HSE run on Rh3Ni(1 1 1) slab (Pm-3m), slab thickness = 6.4 Å (remark: doubtful) finished: workfunction = 4.58 eV
GGA-PBEsol run on ZrTi3Te8, neutral Ti vacancy in a sheet, 36-atom cell finished: workfunction = 5.00 eV
r²SCAN run on TaMo2S6, neutral S vacancy (next to 2 Mo and 1 Ta) in a sheet, 27-atom cell finished: workfunction = 5.70 eV
r²SCAN run on Mg3AgCu2(1 1 0) slab (P4/mmm), slab thickness = 8.8 Å finished: workfunction = 3.84 eV
BEEF-vdW run on Co3Ga2Al2 (R-3m), (10-11) surface, 10.2 Å film finished: workfunction = 4.24 eV
r²SCAN run on CrFe5Al4(1 1 0) slab (P4/mmm), slab thickness = 8.0 Å (remark: doubtful) finished: workfunction = 4.33 eV
HSE run on Ti4RhAg, (110) surface slab, thickness ~8 Å, Au replacing the outermost Rh atoms finished: workfunction = 4.05 eV
HSE run on Sc4WRu5(1 1 0) slab (P4/mmm), slab thickness = 8.9 Å finished: workfunction = 4.12 eV
r2SCAN+SOC run on ordered W0.5Mo0.5Ge2(1 1 0) slab (P4/mmm), slab thickness = 4.7 Å finished: workfunction = 4.62 eV
LDA run on TaSnSSe3 (Pm), isolated sheet, N = 2 layers (remark: doubtful) finished: workfunction = 5.47 eV
GGA-PBEsol run on Ni5Cu6 (C2/m), (100) surface, 12.2 Å film finished: workfunction = 4.72 eV
HSE run on HfTa2Mn3, (110) surface slab, ≈9-Å-thick layer (remark: doubtful) finished: workfunction = 4.59 eV
v2-sregTM run on Pd6Ag5Bi (Cmmm), (010) surface, 18.7 Å film finished: workfunction = 4.68 eV
GGA-PBEsol run on SrLa4(1 1 0) slab (I4/mmm), slab thickness = 7.8 Å finished: workfunction = 2.85 eV
LDA run on NbPd4(1 0 0) slab (I4/m), slab thickness = 9.4 Å finished: workfunction = 4.81 eV
GGA-PBEsol run on LaPdSb2 (P4/nmm), (100) surface, 4.5 Å film finished: workfunction = 4.09 eV
r2SCAN+rVV10 run on HfSn2S6, Sn-site Ga in a sheet, site fraction 1/8 finished: workfunction = 7.16 eV
HSE run on HfZr2Ag(1 1 0) slab (P4/mmm), slab thickness = 4.4 Å finished: workfunction = 3.97 eV
MGGAC run on PdAu4In, (100) surface slab, film thickness ~9 Å, plane indexed on the ordered lattice, Cu replacing the outermost Au atoms (remark: doubtful: the run may have ended in a false, metastable or unconverged electronic or spin state) finished: workfunction = 4.65 eV
r2SCAN+D3(BJ) run on Rh2Cu5(1 0 0) slab (C2/c), slab thickness = 11.4 Å finished: workfunction = 4.50 eV
GGA-PBEsol run on InAu2Sb(11-20) slab (R-3m), slab thickness = 8.3 Å finished: workfunction = 4.56 eV
r²SCAN run on ordered Ta0.5Nb0.5W0.5Mo0.5, (110) surface slab, thickness ~9 Å, Co replacing the outermost Mo atoms finished: workfunction = 4.44 eV
GGA-PBEsol run on GeSiCSn (Pmm2), (010) surface, 9.4 Å film finished: workfunction = 4.50 eV
GGA-PBEsol run on Pt2Cu (Cmcm), (010) surface, 11.5 Å film finished: workfunction = 5.47 eV